Compound	Symmetry	System	Functional	Remark	Result	measured
Fe$_{2}$SSe	#99	two-dimensional structure, layer number N = 1	PET-OMat-S (machine-learned potential)	doubtful: it includes the strain energy of another functional's geometry	formation energy -0.40 eV/atom	-
silicon carbide	#166	gallium substitutional on silicon, substitution level 1/14	DFT (PBE)	-	substitution energy 1.37 eV	-
AuGa	-	slab cut parallel to the (001) plane, thickness ≈ 10 Å	DFT (PBE)	-	lattice constant a 3.716 Å; lattice constant b 6.179 Å; mean distance to the nearest neighbour 2.659 Å; height between the outermost atoms 8.648 Å	-
NbO$_{6}$Ta$_{2}$W	#8	-	DFT-LDA	-	density of states within about 0.4 eV of the Fermi level 0.276 states/eV per atom; energy of mixing from TaNbO3 and TaWO3 in the Cm structure -0.547 meV/atom	-
GeHgSe$_{2}$	#31	(100)-oriented surface, 5.9 Å thick film	DFT (PBEsol)	-	work function 5.42 eV	-
SSeSn	#11	two-dimensional structure, layer number N = 1	PBE+D3(BJ)	-	mean distance to the nearest neighbour 2.627 Å; height between the outermost atoms 3.413 Å; lattice constant a 3.744 Å; lattice constant b 12.92 Å	-
AsMo$_{2}$P	#31	(100)-oriented surface, 6.6 Å thick film	DFT-LDA	-	work function 4.49 eV	-
V3Si4As2	C222	-	PET-MAD-S 1.6 (machine-learned potential)	-	lowest optical phonon at the zone centre (negative if imaginary) 150.5 cm⁻¹	-
Pb7S2Te5	C2/m	neutral S interstitial, 42-atom cell, from the pure elements	MACE-MPA-0 (machine-learned potential)	-	formation energy 0.78 eV	-
thallium lead iodide	#63	(110)-oriented surface, 13.1 Å thick film	DFT (PBEsol)	-	surface energy 0.18 J/m2	-
AlBP$_{2}$	#12	(100)-oriented surface, 11.8 Å thick film	DFT (r2SCAN)	-	surface energy 0.86 J/m2	-
CNbTa	#156	(11$\bar{2}$0)-oriented surface, 7.8 Å thick film	DFT (PBE)	-	density of states within about 0.2 eV of the Fermi level 0.611 states/eV per atom	-
Bi$_{2}$Sb$_{2}$Se$_{3}$Te$_{3}$	#8	two-dimensional structure, layer number N = 1	r²SCAN+D3(BJ)-ATM	-	cleavage energy 0.25 J/m2	-
Cu$_{3}$Sn	#194	-	DFT (PBE)	-	formation energy 0.01 eV/atom	Cu3Sn (orthorhombic Cu3Ti type, Pmmn): formation enthalpy -32.8 kJ/mol
GeMoSi$_{3}$W	#99	(110)-oriented surface, 4.6 Å thick film	DFT (PBE)	-	mean distance to the nearest neighbour 2.553 Å; distance between the film's outermost nuclei 2.699 Å; shortest distance between two atoms 2.495 Å	-
2H-gallium arsenide	-	(11$\bar{2}$0)-oriented surface, 8.0 Å thick film	DFT (r2SCAN)	-	electron affinity 3.75 eV	GaAs (F-43m): electron affinity 4.07 eV (300 K)